{"compound": "CoCuAl2", "space_group": "I4/mmm", "method": "PBEsol", "DOS within ~0.2 eV of E_F [states/eV per atom]": 0.488}
{"compound": "HfWSeTe3", "space_group": "Pm", "method": "rVV10", "DOS within ~0.2 eV of E_F [states/eV per atom]": 0.632, "Voigt–Reuss–Hill shear modulus [GPa]": 20.88, "modulus of elasticity (Hill average) [GPa]": 52.05, "ν (Hill average)": 0.247}
{"compound": "CrRh2Sn", "space_group": "Fm-3m", "method": "optB86b-vdW", "DOS within ~0.2 eV of E_F [states/eV per atom]": 0.735, "mean Fermi velocity ⟨v_F⟩ [10⁵ m/s]": 2.354, "spin polarization P close to the Fermi level [%]": 61.08, "maximum atom-resolved spin moment [Bohr magnetons]": 3.009}
{"compound": "Pd3TeSSe4", "space_group": "P3m1", "system": "+1.5% biaxial (0001) strain at constant perpendicular cell length", "method": "rev-vdW-DF2", "DOS within ~0.2 eV of E_F [states/eV per atom]": 0.454, "strain energy E_s [meV atom⁻¹]": 5.140, "average in-plane stress (tensile positive) [GPa]": 2.658}
{"compound": "RhZn7", "space_group": "Fm-3m", "method": "r2SCAN", "remark": "doubtful", "DOS within ~0.2 eV of E_F [states/eV per atom]": 0.307}
{"compound": "Co6Ag", "space_group": "C2/m", "system": "lattice fixed to that of Co6Cu", "method": "r2SCAN", "DOS within ~0.2 eV of E_F [states/eV per atom]": 0.747, "spin polarization P close to the Fermi level [%]": -66.58, "maximum atom-resolved spin moment [Bohr magnetons]": 1.869}
{"compound": "Nb2Ru", "space_group": "P-3m1", "method": "r2SCAN", "DOS within ~0.2 eV of E_F [states/eV per atom]": 0.424}
{"compound": "AuCu2Li", "space_group": "I-4m2", "method": "N12-SX", "DOS within ~0.2 eV of E_F [states/eV per atom]": 0.205, "mean Fermi velocity ⟨v_F⟩ [10⁵ m/s]": 12.16}